DFT results

- the reaction MoOCl4* + Zn* → MoOCl3* + ZnCl* on Mo(110) precovered with 14.3 Zn per nm², 1.12 nm² cell: harmonic transition-state theory on optB88-vdW//rev-vdW-DF2 (remark: the same calculation in rev-vdW-DF2 missed its lab check on clean surfaces' barriers; the barrier may be too low, as DFT didn't follow the whole path; DFT didn't follow the whole path; may be too fast, as any rise to the separated fragments isn't counted) common logarithm of the rate constant of the forward reaction in s⁻¹ per site, at 200 °C and unit coverages 11.5, common logarithm of the rate constant of the forward reaction in s⁻¹ per site, at 300 °C and unit coverages 11.7, common logarithm of the rate constant of the forward reaction in s⁻¹ per site, at 400 °C and unit coverages 11.9
- reaction Ru(Me-amd)2* → Ru(Me-amd)* + Me-amd* on Ru(10-15), Me-amd: N,N'-dimethylacetamidinate: harmonic transition-state theory on RPBE//rev-vdW-DF2 (remark: the barrier may be too low, as DFT didn't follow the whole path; the barrier may be far too high, as the path may not begin at the reactant's lowest pose) lg(k$_{fwd}$/s⁻¹) at 200 °C 12.6, lg(k$_{fwd}$/s⁻¹) at 300 °C 12.7, lg(k$_{fwd}$/s⁻¹) at 400 °C 12.8, common logarithm of the rate constant of the back reaction in s⁻¹ per site, at 300 °C and unit coverages 4.5